Calculated properties

| Compound | Space group | Case | Functional | Remark | Calculated bandgap [eV] | experiment |
|---|---|---|---|---|---|---|
| Pt4IrAl3 | P3m1 | - | r²SCAN | - | 0.00 | - |
| Si3Ge2Sn | Imm2 | -0.8% uniaxial strain along [100] | PBE0 | doubtful: the step to a band edge, which was taken from another method's bands, may not hold here | 1.60 | - |
| Pb3STe2 | Cmcm | - | PBEsol0 | - | 1.26 | - |
| Mg2SeSO8 | Amm2 | - | HSE | - | 5.67 | - |
| BaGaAlTe4 | I222 | - | DFT-LDA | - | 0.83 | - |
| ordered Si0.5Ge0.25Sn0.25 | P-4m2 | - | r²SCAN | - | 0.41 | - |
| ZrSi | Fm-3m | on the lattice of ZrAs | LDA+SOC | - | 0.00 | unstrained ZrSi (B27, Pnma): band gap = 0 eV (metallic, no gap) |
| ordered Sn0.2Si0.8C | I-4 | - | GGA-PBE | - | 1.64 | - |
| ordered IrGe0.5Si0.5 | P21 | +1.5% biaxial strain in the (001) plane | GGA-PBE | - | 0.00 | - |
| ordered CoPdSi0.5Ge0.5 | P-6m2 | - | DFT-LDA | not the ground state | 0.00 | - |
| CuBr | - | two-dimensional (2D) nanosheet | HSE | - | 3.21 | - |
| ordered GaTe0.5Se0.25S0.25 | P3m1 | P3m1 order with 25% unlike pairs | HSEsol | - | 0.98 | - |
| Fe9PtSn2 | Cmmm | +2.4% uniaxial strain along [100] | GGA-PBEsol | - | 0.00 | - |
| ordered AgCl0.5Br0.5 | Amm2 | - | HSE06@PBE | - | 1.59 | - |
| ordered MoS0.5SeTe0.5 | P3m1 | +1.5% biaxial strain in the (0001) plane, other dimensions held | DFT-LDA | - | 0.32 | - |
| Li2PBiO6 | R3 | - | HSE | - | 2.91 | - |